DFT results

In2PSb (R3m) | r²SCAN+SOC | formation energy -0.25 eV/atom
Mg2 Sb1 Sc1 (#123) | HSE06 hybrid DFT (remark: doubtful: it includes the strain energy of another functional's geometry) | formation energy -0.42 eV/atom
Ga1 V1 Zr1 (#129) | revTPSS (remark: doubtful: it includes the strain energy of another functional's geometry) | formation energy -0.45 eV/atom
Tl2NiBr5 (I4mm) | DFT-LDA (remark: doubtful: it includes the strain energy of another functional's geometry) | formation energy -0.76 eV/atom
Ca2 Rh3 (#71) | HSE06 hybrid DFT (remark: doubtful: it includes the strain energy of another functional's geometry) | formation energy -0.42 eV/atom
Ga2 Mg1 (#227) | DFT (PBEsol) | formation energy -0.08 eV/atom; vs experimental value: Ga2 Mg1 (phase not stated): formation enthalpy = -34.2 kJ/mol, or -0.11815 eV/atom (referred to solid Mg and solid Ga)
Co4 Nb1 Rh1 (#216) | HSE06 hybrid DFT | formation energy -0.22 eV/atom
Fe2CoPb (F-43m) | AM05 | formation energy 0.36 eV/atom
Cu4 In1 Mg1 (#216) | SG4 | formation energy -0.12 eV/atom
Fe1 Ni5 (#123) | r2SCAN meta-GGA | formation energy -0.03 eV/atom
B1 Be1 Ga1 (#216) | AM05 | formation energy 0.15 eV/atom
B1 C1 Na1 (#194) | LAK | formation energy -0.16 eV/atom
CaV2O6 (C2/m) | r2SCAN meta-GGA | formation energy -2.82 eV/atom; vs experimental value: formation enthalpy = -2335.5 kJ/mol, or -2.6895 eV/atom (298 K)
H4 S1 Se3 Sr2 (#8) | HSE06+D3(BJ) | formation energy -0.94 eV/atom
C3 N1 Nb1 Ti3 (#38) | DFT (PBEsol) | formation energy -1.12 eV/atom
Cu1 In1 N1 O1 (#26) | DFT (PBEsol) | formation energy -0.22 eV/atom